Q: What does r2SCAN give for Sc2RuZn3 [R-3m, rhombohedral]?
A: The crystal density is 6.62 g/cm3, the ΔE vs. competing phases is 6 meV per atom and the N(EF) is 0.55 per eV per atom.

Task: estimate the r2SCAN result for SrPbTi2S6 [P2_1/m, monoclinic].
Answer: crystal density 4.51 g/cm3, ΔE vs. competing phases 19 meV per atom and cohesive energy 4.68 eV per atom

Q: What does r2SCAN give for MgHfN2 [P3m1, trigonal]?
A: The crystal density is 7.71 g/cm3 and the cohesive energy is 5.98 eV per atom.

Q: What does r2SCAN give for SrGa2P2 [P6_3/mmc, hexagonal]?
A: The crystal density is 4.29 g/cm3, the ΔE vs. competing phases is 12 meV per atom and the cohesive energy is 3.64 eV per atom.

Q: What does r2SCAN+rVV10 give for LiBaSb [P6_3/mmc, hexagonal]?
A: The crystal density is 4.66 g/cm3, the ΔE vs. competing phases is -69 meV per atom and the cohesive energy is 3.36 eV per atom.

Task: estimate the r2SCAN+rVV10 result for PtSn3Se4S4 [R-3m].
Answer: crystal density 5.78 g/cm3, ΔE vs. competing phases 25 meV per atom and cohesive energy 3.77 eV per atom

Q: What does r2SCAN give for LiAg2Ge [Fm-3m, cubic]?
A: The crystal density is 7.62 g/cm3, the ΔE vs. competing phases is 48 meV per atom, the cohesive energy is 2.91 eV per atom and the N(EF) is 0.24 per eV per atom.

Q: What does r2SCAN give for Ga2AlP3 [Pmma, orthorhombic]?
A: The crystal density is 3.50 g/cm3, the ΔE vs. competing phases is 143 meV per atom and the cohesive energy is 3.69 eV per atom.

Task: estimate the r2SCAN+rVV10 result for SbTeSe [C2/m].
Answer: crystal density 5.96 g/cm3, ΔE vs. competing phases 48 meV per atom, cohesive energy 2.82 eV per atom and N(EF) 0.02 per eV per atom

Q: What does r2SCAN give for Lu2Sc2C3 [I2_13, cubic]?
A: The crystal density is 7.70 g/cm3, the ΔE vs. competing phases is 16 meV per atom and the cohesive energy is 6.21 eV per atom.

Q: What does rev-vdW-DF2 give for BiAuS2 [P3m1, trigonal]?
A: The crystal density is 8.04 g/cm3 and the ΔE vs. competing phases is 159 meV per atom.

Task: estimate the r2SCAN+rVV10 result for Na4TeI2 [I4/mmm, tetragonal].
Answer: crystal density 3.38 g/cm3 and cohesive energy 2.66 eV per atom